formula, space group, system, method, remark, result
interstitial N at the Σ5(310)[001] STGB in CsCl-type NiAl, -, 3.86 solutes per nm² of boundary, r2SCAN meta-GGA, the solute changed the boundary's structure, "minimum N-Al internuclear distance 1.84 angstrom; minimum N-Ni internuclear distance 2.00 angstrom; Δδn (normal expansion, relative to clean GB) 0.11 angstrom"
tetragonal titanium trialuminide, I4/mmm, "N at a vacancy trap on the Ti sublattice, nitrogen with 4 Al and 1 Ti in its coordination shell", r2SCAN meta-GGA, -, shortest nitrogen-aluminum distance 1.91 angstrom; shortest nitrogen-titanium distance 2.03 angstrom; N–vacancy distance (vacancy on the nearest ideal Ti site) 1.87 angstrom
cubic aluminum, Fm-3m, "pair of substitutional manganese (replacing aluminum) and interstitial nitrogen atoms, 108-site supercell, pair distance 1.93 Å, no shared host neighbors, N coordinated to 3 Al", r2SCAN meta-GGA, -, shortest nitrogen-aluminum distance 1.84 angstrom
cubic rhodium aluminide, Pm-3m, "interstitial N (Nᵢ) diffusion, at the highest-energy saddle point for 3D diffusion, N coordinated by 2 Al and 2 Rh", r2SCAN meta-GGA, -, shortest nitrogen-aluminum distance 1.84 angstrom; shortest nitrogen-rhodium distance 1.98 angstrom; shortest distance from N to any Rh site of the undistorted host lattice 1.59 angstrom; N jump distance 1.40 angstrom
interstitial N at the Σ7 (321)[-111] symmetric tilt grain boundary in CsCl-type RuAl, -, 1.0 solutes per nm² of boundary, r2SCAN meta-GGA, -, "minimum N-Al internuclear distance 1.98 angstrom; minimum N-Ru internuclear distance 2.01 angstrom; q_Bader(N solute) -1.59 e; Δδn (normal expansion, relative to clean GB) 0.06 angstrom"